Tantalum at the magnesium position in ZnMgSe2 [P-4m2] (alloy with ordered site occupancies) was studied in r²SCAN+rVV10 with HSE06 band edges (remark: such peaks were too low in GaN), where its emission peak if radiative (electron capture at charge +2) equals 1.33 eV.

Lithium at the silicon position in zircon (ZrSiO4) was studied in r²SCAN with HSE06 band edges + a polaron self-interaction correction (remark: an unsure finite-size correction; such peaks were too low in GaN), where its emission peak if radiative (electron capture at charge -2) equals 2.76 eV.

Potassium at the indium position in AlInP2 [P-4m2] was studied in r²SCAN with HSE06 band edges (remark: such peaks were too low in GaN), where its emission peak if radiative (hole capture at charge -2) equals 1.02 eV.

Within r²SCAN with HSE06 band edges, germanium at the sulfur position in Zn4SeS3 [P-43m] (alloy with ordered site occupancies) (remark: such peaks were too low in GaN) is found to have an emission peak if radiative (hole capture at charge -1) of 1.44 eV.

Within r²SCAN with HSE06 band edges, palladium at the silicon position in silicon carbodiimide nitride [Aea2] (remark: such peaks were too low in GaN) is found to have an emission peak if radiative (hole capture at charge -2) of 2.65 eV.

Within r²SCAN with HSE06 band edges, a nitrogen interstitial in Al3GaP4 [P-43m] (alloy with ordered site occupancies) (remark: a lower state may be missing; such peaks were too low in GaN) is found to have an emission peak if radiative (hole capture at charge -1) of 1.02 eV.

Within r²SCAN with HSE06 band edges, niobium at the aluminum position in YAG (YAG) [Ia-3d] (at the 16a Wyckoff position with 6 O nearest neighbours, average distance 1.92 Å) (remark: such peaks were too low in GaN) is found to have an emission peak if radiative (hole capture at charge +1) of 2.77 eV.